Computed values

With RPBE on r2SCAN geometries, we obtain for one impact of a neutral 25 eV Ar atom on hydroxylated monoclinic HfO2(-111), with 2.3 terminal OH and 2.3 bridging OH per nm², after 4.6 exchanges per nm² of OH for Cl (incident along the normal, on a line that passes 0.71 Å from Cl 1.5 Å above the top and 0.86 Å from Hf 0.8 Å below the top, slab at 0 K) (remark: not checked against measurements; an atom too slow to escape was removed all the same; one trajectory, not a mean) a lasting energy change (of the relaxed slab and whatever left it, at rest, over the untouched slab and the free projectile) of 4.73 eV.
With HSE06 on r2SCAN+rVV10 geometries, we obtain for Hf0.5Zr0.5O2 in the antipolar Pbca structure with a cation-site Ti doping level of 12.5% (epitaxially strained to the (111) plane of the polar phase at 0% biaxial strain, in its own lowest-energy orientation, single Hf14Zr14Ti4O64 SQS) (remark: not checked against measurements) an energy relative to the polar Pca21 film of -0.1 meV per formula unit.
Calculations on an O atom (of a hydroxyl; neighbours Zn at 2.09 Å (which has 4 O), In at 2.16 Å (6 O), Zn at 2.18 Å (6 O); H at 0.977 Å; 0.98 Å from the defect) at interstitial H (charge +1; as a hydroxyl; nearest metals Zn at 2.4 Å, Zn at 2.6 Å, In at 2.7 Å, In at 2.7 Å and In at 2.8 Å) in a-InGaZnO (In:Ga:Zn = 2:2:1) (broadening = 1 eV, energy calibrated to expt. ZnO peak) with LAK with a full core hole on r2SCAN geometries (remark: not checked against measurements; a learned potential made the glass) yield a peak cross-section of the O K-edge absorption (1st of 3 peaks) of 1.17 Mb, a peak cross-section of the O K-edge absorption (2nd of 3 peaks) of 0.92 Mb and a peak cross-section of the O K-edge absorption (3rd of 3 peaks) of 0.38 Mb.
Calculations on Zr-site Cr in monoclinic ZrO2 (P21/c, #14) (charge -2, spin 2, about C1 symmetry, nucleus: Cr with 4 O at 1.98 to 2.12 Å, part of the defect and with the most spin) with r2SCAN on HSE06 geometries (remark: transition-metal guests' couplings missed their lab check; the orbital term is left out, and may be large; in a test radical the isotropic part was over 25% off the all-electron value) yield an isotropic ⁵³Cr hyperfine coupling a of 8.88 MHz and an axial ⁵³Cr hyperfine coupling b (A∥ = a + 2b) of -4.80 MHz.
Calculations on a rutile cell of 12 TiO2 formula units in which 4 Zn and 8 Sb occupy Ti sites (lowest-energy configuration found, zero stress, space group P42/mnm, axes of the ideal rutile cell with a ≤ b) with PBEsol on r2SCAN+rVV10 geometries (remark: not checked against measurements) yield a mean Born effective charge of O along a of -2.00 e, a mean Born effective charge of O along b of -2.00 e and a mean Born effective charge of O along c of -2.16 e.
Calculations on HCl attack on Ga(OH)2(H2O)–OZn(OH)(H2O)2 with rupture of the Ga–O bond in aqueous solution (molecular model of indium, gallium, zinc or tin oxides such as IGZO or ITO) (with 3 extra waters treated explicitly, 1 mol L⁻¹ preassembled etchant, metal first coordinates the incoming group) with ωB97M-V/C-PCM//B3LYP-D4 (remark: this method missed its lab check; includes the metal's uptake of water; the metal may hold too few waters; forms with a further bridge, which can be much lower, were left out) yield a Gibbs energy of the reactant complex relative to the separated reactants (25 °C) of -93.1 kJ/mol, a Gibbs energy of the first transition state relative to the separated reactants (Ga-Cl forms, 25 °C) of -69.8 kJ/mol, a Gibbs energy of the intermediate relative to the separated reactants (with the bond whole and a new group other than water on the metal, 25 °C) of -78.4 kJ/mol and a Gibbs energy of the product complex relative to the separated reactants (25 °C) of -52.2 kJ/mol.
Calculations on an O atom (neighbours Ga at 1.85 Å (which has 4 O), Zn at 2.10 Å (4 O), Zn at 2.11 Å (4 O), In at 2.48 Å (6 O); 1.64 Å from the defect) at an O vacancy (charge +2; the missing O was bonded to 1 In, 1 Ga and 2 Zn; nearest metals Zn at 1.9 Å, Zn at 2.2 Å, Ga at 2.4 Å, In at 2.6 Å and Zn at 3.1 Å) in amorphous In-Ga-Zn oxide (In:Ga:Zn = 5:1:6) (1 eV broadening, energy scale calibrated to ZnO's measured peak) with LAK with a full core hole on r2SCAN geometries (remark: not checked against measurements; a learned potential made the glass) yield a peak cross-section of the O K-edge absorption (1st of 3 peaks) of 1.02 Mb, a peak cross-section of the O K-edge absorption (2nd of 3 peaks) of 0.84 Mb and a peak cross-section of the O K-edge absorption (3rd of 3 peaks) of 0.65 Mb.
Calculations on an Os substitutional in cubic diamond (C) (charge -1, spin 1/2, about C3v symmetry, nucleus: C with 3 C at 1.49 to 1.52 Å and 1 Os at 1.85 Å, 1.85 Å from the atom with the most spin, mean of 3 alike) with r2SCAN on HSE06 geometries (remark: in a test radical the isotropic part was over 25% off the all-electron value) yield an isotropic ¹³C hyperfine coupling a of 0.94 MHz and an axial ¹³C hyperfine coupling b (A∥ = a + 2b) of 2.33 MHz.